According to PET-MAD (a learned potential), oxygen on +10%-strained Mg_ML/Au(111) has an adsorption energy of atomic oxygen at 1/4 monolayer coverage of -5.36 eV, an oxygen adsorption energy for the coverage step from 1/4 to 1/2 ML of -5.47 eV, an incremental adsorption energy of O from 1/2 to 1 ML coverage of -5.12 eV and a ν⊥(O) at 1/4 ML of 310 cm^-1.

According to the mean of r2SCAN and BEEF-vdW, oxygen on +3%-strained Fe_ML/Ni(111) has an adsorption energy of atomic oxygen at 1/4 monolayer coverage of -3.36 eV, a ν⊥(O) at 1/4 ML of 504 cm^-1 and an energy change on swapping the surface and subsurface layers under oxygen of 0.21 eV per atom.

At the BEEF-vdW (Quantum ESPRESSO, free layers: 2, layers: 4) level, oxygen adsorbed on Hf(0001) strained by -4% shows an adsorption energy of atomic oxygen at 1/4 monolayer coverage of -5.76 eV, an oxygen adsorption energy for the coverage step from 1/4 to 1/2 ML of -5.53 eV, an incremental adsorption energy of O from 1/2 to 1 ML coverage of -4.78 eV, an adsorbate-induced work function change at 1/4 ML of -0.18 eV and a ν⊥(O) at 1/4 ML of 447 cm^-1.

According to the mean of r2SCAN and BEEF-vdW, atomic oxygen on the Al monolayer supported on V(110) at a strain of -0.6% has an adsorption energy of atomic oxygen at 1/4 monolayer coverage of -4.10 eV, an oxygen adsorption energy for the coverage step from 1/4 to 1/2 ML of -4.03 eV, an incremental adsorption energy of O from 1/2 to 1 ML coverage of -4.45 eV, an adsorbate-induced work function change at 1/4 ML of 0.44 eV, a ν⊥(O) at 1/4 ML of 439 cm^-1 and an energy change on swapping the surface and subsurface layers under oxygen of 0.20 eV per atom.

According to PET-MAD (a learned potential), oxygen on -2%-strained Ru_ML/Rh(111) has an adsorption energy of atomic oxygen at 1/4 monolayer coverage of -3.62 eV, an oxygen adsorption energy for the coverage step from 1/4 to 1/2 ML of -3.37 eV, an incremental adsorption energy of O from 1/2 to 1 ML coverage of -2.31 eV and a ν⊥(O) at 1/4 ML of 538 cm^-1.

At the PET-MAD (a learned potential) level, oxygen adsorbed on Pd(111) strained by -4% shows an adsorption energy of atomic oxygen at 1/4 monolayer coverage of -1.97 eV, an oxygen adsorption energy for the coverage step from 1/4 to 1/2 ML of -1.15 eV, an incremental adsorption energy of O from 1/2 to 1 ML coverage of 0.428 eV and a ν⊥(O) at 1/4 ML of 495 cm^-1.

At the HSE06 (our DFT code, free layers: 2, k points: 12, layers: 4) level, O on Al–Ag–Al(111) under +2% strain shows an adsorption energy of atomic oxygen at 1/4 monolayer coverage of -4.40 eV, an oxygen adsorption energy for the coverage step from 1/4 to 1/2 ML of -4.80 eV, an incremental adsorption energy of O from 1/2 to 1 ML coverage of -5.50 eV and an adsorbate-induced work function change at 1/4 ML of -0.17 eV.

According to PET-MAD (a learned potential), oxygen adsorbed on Th(111) strained by -4% has an adsorption energy of atomic oxygen at 1/4 monolayer coverage of -6.00 eV, an oxygen adsorption energy for the coverage step from 1/4 to 1/2 ML of -6.24 eV, an incremental adsorption energy of O from 1/2 to 1 ML coverage of -5.99 eV and a ν⊥(O) at 1/4 ML of 357 cm^-1.

At the HSE06 (VASP) level, the O/Rh(111) adsorption system shows an adsorption energy of atomic oxygen at 1/4 monolayer coverage of -1.64 eV, an oxygen adsorption energy for the coverage step from 1/4 to 1/2 ML of -1.43 eV and an adsorbate-induced work function change at 1/4 ML of 1.08 eV.

At the r2SCAN (our DFT code) level, O adsorbed on monolayer V on Mo(110) shows an adsorption energy of atomic oxygen at 1/4 monolayer coverage of -5.65 eV, an oxygen adsorption energy for the coverage step from 1/4 to 1/2 ML of -5.05 eV, an incremental adsorption energy of O from 1/2 to 1 ML coverage of -4.24 eV, an adsorbate-induced work function change at 1/4 ML of -0.12 eV and a ν⊥(O) at 1/4 ML of 501 cm^-1.

According to BEEF-vdW (VASP, free layers: 2, k points: 12, layers: 4), the O/Al(111) adsorption system has an adsorption energy of atomic oxygen at 1/4 monolayer coverage of -4.30 eV, an oxygen adsorption energy for the coverage step from 1/4 to 1/2 ML of -4.62 eV, an incremental adsorption energy of O from 1/2 to 1 ML coverage of -4.89 eV, an adsorbate-induced work function change at 1/4 ML of -0.01 eV and a ν⊥(O) at 1/4 ML of 366 cm^-1.

According to the mean of r2SCAN and BEEF-vdW, oxygen adsorbed on Pt(111) strained by +5% has an adsorption energy of atomic oxygen at 1/4 monolayer coverage of -1.48 eV, an oxygen adsorption energy for the coverage step from 1/4 to 1/2 ML of -1.10 eV, an incremental adsorption energy of O from 1/2 to 1 ML coverage of -0.145 eV, an adsorbate-induced work function change at 1/4 ML of 0.15 eV and an energy change on swapping the surface and subsurface layers under oxygen of 0.00 eV per atom.

At the PET-MAD (a learned potential) level, oxygen on a monolayer of Be on Co(0001) shows an adsorption energy of atomic oxygen at 1/4 monolayer coverage of -5.50 eV, an oxygen adsorption energy for the coverage step from 1/4 to 1/2 ML of -5.58 eV, an incremental adsorption energy of O from 1/2 to 1 ML coverage of -4.75 eV and a ν⊥(O) at 1/4 ML of 497 cm^-1.

According to PET-MAD (a learned potential), oxygen on +2%-strained Rh_ML/Au(111) has an adsorption energy of atomic oxygen at 1/4 monolayer coverage of -4.13 eV, an oxygen adsorption energy for the coverage step from 1/4 to 1/2 ML of -3.55 eV, an incremental adsorption energy of O from 1/2 to 1 ML coverage of -2.82 eV and a ν⊥(O) at 1/4 ML of 361 cm^-1.

At the BEEF-vdW (Quantum ESPRESSO, free layers: 2, k points: 12, layers: 4) level, oxygen adsorbed on Ag(111) strained by -1% shows an adsorption energy of atomic oxygen at 1/4 monolayer coverage of -0.206 eV and an adsorbate-induced work function change at 1/4 ML of 1.33 eV.

According to HSE06 (our DFT code, free layers: 2, layers: 4), oxygen adsorbed on Ir(111) strained by +1% has an adsorption energy of atomic oxygen at 1/4 monolayer coverage of -1.93 eV and an adsorbate-induced work function change at 1/4 ML of 0.20 eV.

According to HSE06 (our DFT code), O adsorbed on monolayer Ni on Co(0001) has an adsorption energy of atomic oxygen at 1/4 monolayer coverage of -2.18 eV, an incremental adsorption energy of O from 1/2 to 1 ML coverage of 0.983 eV and an adsorbate-induced work function change at 1/4 ML of 1.53 eV.

According to the mean of r2SCAN and BEEF-vdW, oxygen on Tc(0001) at +3.6% strain has an adsorption energy of atomic oxygen at 1/4 monolayer coverage of -3.86 eV, an oxygen adsorption energy for the coverage step from 1/4 to 1/2 ML of -3.54 eV, an adsorbate-induced work function change at 1/4 ML of 0.22 eV, a ν⊥(O) at 1/4 ML of 473 cm^-1 and an energy change on swapping the surface and subsurface layers under oxygen of 0.00 eV per atom.

According to BEEF-vdW (VASP, free layers: 2, k points: 12, layers: 5), oxygen adsorbed on Co(0001) strained by -3% has an adsorption energy of atomic oxygen at 1/4 monolayer coverage of -2.28 eV, an oxygen adsorption energy for the coverage step from 1/4 to 1/2 ML of -1.36 eV and an adsorbate-induced work function change at 1/4 ML of 0.77 eV.

According to RPA (GPAW), oxygen on a monolayer of Re on Ir(111) at +2% strain has an adsorption energy of atomic oxygen at 1/4 monolayer coverage of -3.49 eV, an oxygen adsorption energy for the coverage step from 1/4 to 1/2 ML of -3.47 eV and an incremental adsorption energy of O from 1/2 to 1 ML coverage of -3.24 eV.

According to PET-MAD (a learned potential), O on Ni–Cu–Ni(111) under +4.1% strain has an adsorption energy of atomic oxygen at 1/4 monolayer coverage of -3.96 eV, an oxygen adsorption energy for the coverage step from 1/4 to 1/2 ML of -3.02 eV, an incremental adsorption energy of O from 1/2 to 1 ML coverage of -1.36 eV and a ν⊥(O) at 1/4 ML of 503 cm^-1.

At the HSE06 (our DFT code) level, O adsorbed on monolayer Al on Cu(111) (remark: a layer is far from its own lattice) shows an adsorption energy of atomic oxygen at 1/4 monolayer coverage of -3.87 eV, an oxygen adsorption energy for the coverage step from 1/4 to 1/2 ML of -3.82 eV, an incremental adsorption energy of O from 1/2 to 1 ML coverage of -3.73 eV and an adsorbate-induced work function change at 1/4 ML of 0.43 eV.

At the PET-MAD (a learned potential) level, O on V–Tc–V(110) under -3% strain shows an adsorption energy of atomic oxygen at 1/4 monolayer coverage of -6.11 eV, an oxygen adsorption energy for the coverage step from 1/4 to 1/2 ML of -5.42 eV, an incremental adsorption energy of O from 1/2 to 1 ML coverage of -4.48 eV and a ν⊥(O) at 1/4 ML of 519 cm^-1.

At the PET-MAD (a learned potential) level, oxygen on Be(0001) at -4.5% strain shows an adsorption energy of atomic oxygen at 1/4 monolayer coverage of -4.22 eV, an oxygen adsorption energy for the coverage step from 1/4 to 1/2 ML of -3.62 eV, an incremental adsorption energy of O from 1/2 to 1 ML coverage of -0.717 eV and a ν⊥(O) at 1/4 ML of 547 cm^-1.